crystal  symmetry  system  method  lattice thermal conductivity along c at 150 K by the Boltzmann equation in r2SCAN [W/(m K)]
tetragonal ZnCd2HgSe4  P-42m  temperature: 150  r²SCAN+rVV10  3.19